We ran HSE06 hybrid DFT on substitutional tungsten in cubic diamond (carbon) (charge -1, spin 1/2, about D2d symmetry, nucleus: C with 4 C at 1.52 to 1.55 Å, 3.93 Å from the atom with the most spin, mean of 4 alike) and found that its smallest-magnitude principal value of the ¹³C hyperfine tensor is 3.58 MHz, its middle principal component of the carbon-13 HFC tensor (ordered by magnitude) is 3.62 MHz, its largest-magnitude principal value of the ¹³C hyperfine tensor is 5.81 MHz and its core-polarization contribution to the ¹³C isotropic hyperfine coupling constant is -0.46 MHz. We ran HSE06 hybrid DFT on aluminum incorporated on the silicon sublattice adjacent to a fluorine interstitial defect in 4H-carborundum (4H polytype, charge -1, spin 1/2, on the hexagonal site of Si, about C1 symmetry, nucleus: C with 4 Si at 1.88 to 1.89 Å, 2.8 Å from the atom with the most spin) (remark: this charge is never the stable one) and found that its smallest-magnitude principal value of the ¹³C hyperfine tensor is 14.9 MHz, its middle principal component of the carbon-13 HFC tensor (ordered by magnitude) is 15.1 MHz, its largest-magnitude principal value of the ¹³C hyperfine tensor is 34.2 MHz and its core-polarization contribution to the ¹³C isotropic hyperfine coupling constant is -6.63 MHz.